interstitially incorporated H close to where the SiO2 film meets the Si(001) substrate in model 2, 1.1 Å into the Si from interface 1, bonded to 2 Si at charge +1, bonded to 1 Si at charge -1; TASK (remark: one site in one model; shallow levels aren't counted; includes a wider rearrangement of the stack; its depth differs with its charge); stable charge state at the Si VBM 1 e; thermodynamically stable charge state for EF at the Si CBM -1 e